Calculations on HfZrIn2 [P4/mmm] with r²SCAN yield a DOS(EF) (with SOC) of 0.56 per eV per atom.
Calculations on cubic Co22B6Sb [Fm-3m] with r²SCAN yield a DOS(EF) (with SOC) of 0.52 per eV per atom.
With r²SCAN, we obtain for cubic K4FeNp3O12 [Im-3m] a DOS(EF) (with SOC) of 0.39 per eV per atom.
With r²SCAN, we obtain for ZrNbIr6 [P4/mmm] a DOS(EF) (with SOC) of 0.47 per eV per atom and a cohesive energy including spin-orbit coupling of 7.03 eV atom⁻¹.
Calculations on tetragonal HfPd5Al [P4/mmm] with r²SCAN yield a DOS(EF) (with SOC) of 0.18 per eV per atom.
With r²SCAN, we obtain for tetragonal CaLa4Au5 [P4/mmm] a DOS(EF) (with SOC) of 0.68 per eV per atom.
Calculations on tetragonal TaNi4Al5 [P4/mmm] with r²SCAN yield a DOS(EF) (with SOC) of 0.36 per eV per atom and a cohesive energy including spin-orbit coupling of 4.98 eV atom⁻¹.
Calculations on monoclinic Ca2Pt2Au [C2/c] with r²SCAN yield a DOS(EF) (with SOC) of 0.30 per eV per atom.
With r²SCAN, we obtain for hexagonal YScCTe [P63mc] a DOS(EF) (with SOC) of 0.15 per eV per atom.
With r2SCAN+rVV10, we obtain for monoclinic Y4SiBiSe2 [P2/m] a DOS(EF) (with SOC) of 0.25 per eV per atom.
Calculations on tetragonal TaW [P4/nmm] with r²SCAN yield a DOS(EF) (with SOC) of 0.66 per eV per atom and a cohesive energy including spin-orbit coupling of 7.64 eV atom⁻¹.
Calculations on orthorhombic Hf3Zr3In2 [Pmmm] with r²SCAN yield a DOS(EF) (with SOC) of 0.74 per eV per atom.
With r²SCAN, we obtain for tetragonal Hf2ZrCu [P4/mmm] a DOS(EF) (with SOC) of 0.61 per eV per atom and a cohesive energy including spin-orbit coupling of 5.45 eV atom⁻¹.
With r²SCAN, we obtain for tetragonal Fe4Ir5Zn [P4/mmm] a DOS(EF) (with SOC) of 0.25 per eV per atom and a cohesive energy including spin-orbit coupling of 5.38 eV atom⁻¹.
With r2SCAN+rVV10, we obtain for tetragonal Tl2CuI2Cl2 [I4/mmm] a DOS(EF) (with SOC) of 0.26 per eV per atom.
With r2SCAN+U, we obtain for orthorhombic Cr2ZrSbO8 [Cmmm] a DOS(EF) (with SOC) of 0.30 per eV per atom.
Calculations on monoclinic FeNi6Pt2 [C2/m] with r²SCAN yield a DOS(EF) (with SOC) of 0.89 per eV per atom and a cohesive energy including spin-orbit coupling of 4.79 eV atom⁻¹.
Calculations on Ti6Ni5Ir [C2/m] with r²SCAN yield a DOS(EF) (with SOC) of 0.67 per eV per atom and a cohesive energy including spin-orbit coupling of 5.23 eV atom⁻¹.
Calculations on Zr4GaSnC2 [P-6m2] with r²SCAN yield a DOS(EF) (with SOC) of 0.27 per eV per atom.
With r2SCAN+rVV10, we obtain for monoclinic BaAu2BiP [P21/m] a DOS(EF) (with SOC) of 0.21 per eV per atom.
With r²SCAN, we obtain for tetragonal Ir2ZnGe [P4/mmm] a DOS(EF) (with SOC) of 0.30 per eV per atom.
Calculations on orthorhombic TaNb12Sb3 [Pmmm] with r²SCAN yield a DOS(EF) (with SOC) of 0.54 per eV per atom.
Calculations on PtB [P-1] with r²SCAN yield a DOS(EF) (with SOC) of 0.20 per eV per atom and a cohesive energy including spin-orbit coupling of 5.80 eV atom⁻¹.
Calculations on orthorhombic V3Au [Cmmm] with r²SCAN yield a DOS(EF) (with SOC) of 0.67 per eV per atom.
Calculations on tetragonal CaAuAl6 [P4/mmm] with r²SCAN yield a DOS(EF) (with SOC) of 0.15 per eV per atom.
With r²SCAN, we obtain for monoclinic Ba2Ir3Al9 [C2/c] a DOS(EF) (with SOC) of 0.35 per eV per atom.
With r²SCAN, we obtain for tetragonal VRhIrGa [I-4m2] a DOS(EF) (with SOC) of 0.55 per eV per atom.
Calculations on CaCu2Sb2 [P4/nmm] with r²SCAN yield a DOS(EF) (with SOC) of 0.25 per eV per atom.
Calculations on Ca2NiRh4Sb3 [P-4m2] with r²SCAN yield a DOS(EF) (with SOC) of 0.61 per eV per atom.
With r²SCAN, we obtain for hexagonal LaPdPtIn [P-6m2] a DOS(EF) (with SOC) of 0.46 per eV per atom.
With r²SCAN, we obtain for tetragonal Sr2Cu4InSn3 [P-4m2] a DOS(EF) (with SOC) of 0.40 per eV per atom.
With r2SCAN+rVV10, we obtain for monoclinic La6Bi3Sb2Te [C2/m] a DOS(EF) (with SOC) of 0.25 per eV per atom.